C16H21BrO [P2_1]
functional: r2SCAN+rVV10
2p-projected electron count per C site in the occupied bands: 2.9
occupied C 2p band center relative to the valence band maximum: -4.99 eV
1s-projected electron count per H site in the occupied bands: 0.7
occupied H 1s band center relative to the valence band maximum: -5.51 eV
2p-projected electron count per O site in the occupied bands: 4.1
occupied O 2p band center relative to the valence band maximum: -4.87 eV

ZnCuMg6Ba2 [Fm-3m]
functional: r2SCAN
net magnetization: 0.20 Bohr magnetons per atom

ZnV5 [C2/m]
functional: r2SCAN
DOS(EF): 0.87 per eV per atom

CH3NH3C4H5O6 [P1]
functional: HSE06
theoretical min. direct gap: 6.30 eV
theoretical Eg^SOC: 6.10 eV

Mg3TeO6 [R3]
functional: r2SCAN
first-neighbor distance r(Te–O): 1.92 angstrom
first-neighbor distance r(Mg–O): 2.02 angstrom

SnVSb [Fmmm]
functional: r2SCAN
remark: With all its spins parallel, the crystal lies 156 meV per spin above this order in r2SCAN, which is far less than in the model. So its spins don't follow the model, and none of these values can be relied on
mean local plus induced spin moment per V atom: 1.69 Bohr magnetons

IrCaGe [P2_1/c]
functional: r2SCAN
mean Bader atomic volume of calcium: 13.3 Å³
mean Bader atomic volume of iridium: 26.7 Å³
mean Bader atomic volume of germanium: 19.8 Å³

C12H22CaO14 [C2]
functional: r2SCAN+rVV10
average Bader charge of Ca: 1.65 e
average Bader charge of H: 0.31 e
average Bader charge of C: 0.72 e
average Bader charge of O: -1.22 e